Computed values

GeBiSbTe4, ultrathin sheet, uniaxial strain of +1.5% parallel to the shortest primitive vector by HSE06@PBE (remark: doubtful) -> E_vac − E_CBM 4.0 eV
InSbSeTe2, ultrathin sheet, biaxial strain ε_∥ = +3% by HSE06@PBE (remark: doubtful) -> E_vac − E_CBM 4.9 eV